Sc2HfIn3 in P4/mmm, neutral In vacancy (next to 4 In and 8 Sc), 24-atom cell, from the pure elements | SevenNet-l3i5 (machine-learned potential) | E_f 2.09 eV
Hf6C3N2O in P-1, neutral vacant Hf site (next to 3 C and 3 N), 36-atom cell, μi = μi(pure element) | optB88-vdW (remark: doubtful: it includes the strain energy of another functional's geometry) | E_f 4.51 eV